DFT results

monoclinic BaHfAs<sub>2</sub>O<sub>8</sub> (space group #12) / SevenNet-0 (machine-learned potential) / average volume per atom: 16.6 A^3/atom
rhombohedral MgCdHg<sub>3</sub>S<sub>5</sub> (space group #160), -4.5% (10-10) biaxial strain / PET-MAD-S 1.6 (machine-learned potential) / strain energy per atom: 21.37 meV per atom / mean biaxial stress (tension positive): -3.116 GPa
monoclinic Ni<sub>4</sub>CuAgAl<sub>6</sub> (space group #12) / DFT-PBEsol / density of states within about 0.4 eV of the Fermi energy: 0.314 states/eV per atom / Hill shear modulus: 62.98 GPa / E<sub>Hill</sub>: 166.5 GPa / Γ-point frequency of the computational cell's topmost phonon branch: 380.3 cm^-1 / alloy formation enthalpy from the Cmmm parent compounds Ni<sub>2</sub>CuAl<sub>3</sub> and Ni<sub>2</sub>AgAl<sub>3</sub>: 8.122 meV per atom / Voigt-Reuss-Hill Poisson ratio ν<sub>VRH</sub>: 0.322
tetragonal Si<sub>2</sub>Sn (space group #129) / vdW-DF-cx / density of states within about 0.2 eV of the Fermi energy: 0.313 states/eV per atom
LaSe2 (space group C2/m) / DFT-HSE06 / lowest zone-center optical phonon frequency (negative if imaginary): 56.25 cm^-1
tetragonal Hf<sub>2</sub>NbCN<sub>2</sub> (space group #107) / DFT-PBEsol / density of states within about 0.2 eV of the Fermi energy: 0.292 states/eV per atom / Hill shear modulus: 177.4 GPa / E<sub>Hill</sub>: 440.5 GPa / C<sub>11</sub>: 506.6 GPa / C<sub>12</sub>: 249.4 GPa / C<sub>13</sub>: 109.0 GPa
trigonal GaAl<sub>5</sub>PAs<sub>5</sub> (space group #156), +2.4% (0001) biaxial strain / MGGAC / calculated E<sub>g</sub>: 2.18 eV
zinc-blende GeC (space group #216) / DFT-PBEsol / calculated E<sub>g</sub>: 1.53 eV
rhombohedral Sc<sub>2</sub>SeTe (space group #166) / DFT-r2SCAN / density of states within about 0.2 eV of the Fermi energy: 0.554 states/eV per atom / Fermi-surface average of v<sub>F</sub>: 3.252 10⁵ m/s
orthorhombic ZrNbSi (space group #46) / DFT-r2SCAN / theoretical density: 6.634 g/cm3 / mean nearest-neighbour distance: 2.680 Å / length of lattice vector a: 5.207 Å / b-axis length: 6.398 Å / cell parameter along the c axis: 6.378 Å / Nb-site bond length averaged over the 4 nearest neighbours: 2.714 Å
monoclinic MgSiO<sub>3</sub> (space group #12) / DFT-PBEsol / conduction-band effective mass: 0.42 m_0
rhombohedral Cd<sub>5</sub>SSe<sub>3</sub>Te (space group #160) / DFT-PBEsol (remark: doubtful) / c-axis lattice thermal conductivity at 300 K: 3.820 W m-1 K-1
TaNb5C3 (space group R3) / MS0 / calculated E<sub>g</sub>: 0.00 eV
cubic Ca<sub>2</sub>AuBi (space group #225) / DFT-r2SCAN / length of lattice vector a: 7.585 Å / theoretical density: 7.400 g/cm3 / mean nearest-neighbour distance: 3.284 Å
monoclinic CsRbAlGaS<sub>4</sub> (space group #5) / r²SCAN+SOC / conduction-band effective mass: 0.37 m_0
orthorhombic Ir<sub>5</sub>Si (space group #65) / vdW-DF-cx / density of states within about 0.2 eV of the Fermi energy: 0.821 states/eV per atom